Simulation summary

Pb$_3$TeO$_4$I$_2$ in Amm2, #38 by DFT (PBEsol) -> bulk modulus 45 GPa
Ag2ZnGeTe4 in I-42m, neutral Zn-on-Ge antisite, 32-atom cell by TASK -> density of states within about 0.4 eV of the Fermi level 0.322 states/eV per atom